Simulation summary

| compound | case | method | remark | energy relative to the polar form [meV per 10-atom cell] |
|---|---|---|---|---|
| a CuInP2S6-type monolayer of CuSbP2Se6 | in a form with no polar shift, on its own relaxed lattice | LDA | not checked against measurements | 39.38 |
| CuInP2S6-type monolayer of CuInP2Se6 | at +2% biaxial strain, in a form with the mobile ion in the middle plane, moved towards the other metal, on the polar form's lattice | PBEsol | not checked against measurements | 64.82 |